Bi3AsTe6 [R3m]
functional: Meep, on r2SCAN with the gap of HSE06
WGP extinction ratio at 193 nm: 8.3 dB
wire-grid polarizer transmittance at 193 nm: 22 %

Mo3Si4 [I-43d]
functional: Meep, on r2SCAN
WGP extinction ratio at 193 nm: 24.5 dB
wire-grid polarizer transmittance at 193 nm: 32 %